Calculated properties

With DFT-r2SCAN, we obtain for orthorhombic Br1 Cs1 F2 in Pnnm, no. 58 (under biaxial strain of +1.5% in the (010) plane) a longest F–neighbour distance in the first coordination sphere of 1.974 Å and an out-of-plane strain normal to (010) of -1.168 %.